Calculated properties

Calculations on the (112̄0) Hg₃Zn₂SeTe₄ surface in #160 (d_slab = 6.6 Å) with r2SCAN+D4 (remark: doubtful: it includes the strain energy of another functional's geometry) yield a specific surface energy of 0.2 J/m^2.

With PET-OMAD-S (machine-learned potential), we obtain for the (110) surface of rock-salt InN in Fm-3m (8.3 Å film) a specific surface energy of 1.7 J/m^2.

With SevenNet-l3i5 (machine-learned potential), we obtain for the (0001) surface of GaAlO3 in R-3 (4.4 Å film) a specific surface energy of 1.0 J/m^2.

With DFT (PBE), we obtain for the (100) In₃PAsSb surface in #44 (d_slab = 8.9 Å) a specific surface energy of 0.4 J/m^2.

Calculations on the (10-10) surface of alpha-Ta2C in P-3m1 (8.0 Å film) with PET-OMat-S (machine-learned potential) yield a specific surface energy of 3.2 J/m^2.

Calculations on the (110) ZrTiSi₄ surface in #12 (d_slab = 10.5 Å) with SevenNet-0 (machine-learned potential) yield a specific surface energy of 1.6 J/m^2.

With MACE-MPA-0 (machine-learned potential), we obtain for the (110) ZnO surface in #216 (d_slab = 8.0 Å) a specific surface energy of 0.9 J/m^2.

Calculations on the (001) TiO₂ surface in #62 (d_slab = 18.0 Å) with Buckingham (force field) yield a specific surface energy of 0.7 J/m^2. When TiO2 (rutile, P42/mnm) is measured, the mean surface energy is 2.2 J/m² (surface enthalpy).

With optB88-vdW, we obtain for the (112̄0) Sc₃AlN₄ surface in #166 (d_slab = 4.6 Å) (remark: doubtful: it includes the strain energy of another functional's geometry) a specific surface energy of 3.2 J/m^2.

Calculations on the (11-20) surface of CdZn4S4Se in R3m (7.8 Å film) with DFT (PBE) (remark: doubtful: it includes the strain energy of another functional's geometry) yield a specific surface energy of 0.3 J/m^2.

With DFT (PBEsol), we obtain for the (0001) surface of Cu2Al3 in P-3m1 (5.0 Å film) a specific surface energy of 1.3 J/m^2.

Calculations on the (110) zinc-blende CdSe surface in #216 (d_slab = 13.2 Å) with WC (remark: doubtful: it includes the strain energy of another functional's geometry) yield a specific surface energy of 0.4 J/m^2.

Calculations on the (112̄0) Al₂PAs surface in #156 (d_slab = 7.8 Å) with DFT (r2SCAN) (remark: doubtful: it includes the strain energy of another functional's geometry) yield a specific surface energy of 0.8 J/m^2.

Calculations on the (101) Co₂B surface in #140 (d_slab = 6.4 Å) with DFT (LDA) (remark: doubtful: it includes the strain energy of another functional's geometry) yield a specific surface energy of 3.6 J/m^2.

Calculations on the (001) surface of rock-salt SrS in Fm-3m (14.8 Å film) with DFT (LDA) yield a specific surface energy of 0.5 J/m^2.

Calculations on the (112̄0) Tl₂TiF₆ surface in #164 (d_slab = 11.8 Å) with DFT (r2SCAN) (remark: doubtful: it includes the strain energy of another functional's geometry) yield a specific surface energy of 0.2 J/m^2.

Calculations on the (001) η-AuSn₄ surface in #68 (d_slab = 6.4 Å) with MACE-MPA-0 (machine-learned potential) yield a specific surface energy of 0.4 J/m^2.

With DFT (PBEsol), we obtain for the (110) surface of NbRu2Ti in Fm-3m (4.4 Å film) a specific surface energy of 2.4 J/m^2.

With DFT (PBEsol), we obtain for the (100) TiSi surface in #65 (d_slab = 12.7 Å) a specific surface energy of 1.7 J/m^2.

Calculations on the (112̄0) Ca₂NF surface in #166 (d_slab = 7.1 Å) with DFT (PBE) yield a specific surface energy of 1.1 J/m^2.

With PBE+D3(BJ), we obtain for the (100) HgZn₂Se₃ surface in #44 (d_slab = 6.1 Å) (remark: doubtful: it includes the strain energy of another functional's geometry) a specific surface energy of 0.5 J/m^2.

Calculations on the (110) surface of CuIn4 in Ccce (11.0 Å film) with DFT (PBEsol) yield a specific surface energy of 0.6 J/m^2.

With DFT (r2SCAN), we obtain for the (100) alpha-LiSiNO surface (d_slab = 7.9 Å) a specific surface energy of 1.7 J/m^2.

With DFT (PBEsol), we obtain for the (001) Pb₂P₂S₇ surface in #5 (d_slab = 7.3 Å) a specific surface energy of 0.1 J/m^2.